At the vdW-DF-C09 level, Na2TlBiI3Br3 in P1 shows a hole conductivity effective mass (directional harmonic mean) of 1.074 m_0.
At the SCAN level, AlB2PAs2 in Imm2 shows a hole conductivity effective mass (directional harmonic mean) of 0.264 m_0.
According to WC, GaNbO4 in F-43m (remark: doubtful) has a hole conductivity effective mass (directional harmonic mean) of 3.594 m_0.
According to PBEsol, Ca3La3AsP2S3 in Cm has a hole conductivity effective mass (directional harmonic mean) of 0.620 m_0, a G_VRH of 38.88 GPa, a Young's modulus E in the Hill approximation of 96.72 GPa, a largest normal-mode wavenumber at the simulation cell's Brillouin-zone center of 260.8 cm^-1, an energy relative to the composition-weighted average of CaLaAsS and CaLaPS in their R3m forms of 0.965 meV atom⁻¹ and a Poisson's ratio (Voigt–Reuss–Hill average) of 0.244.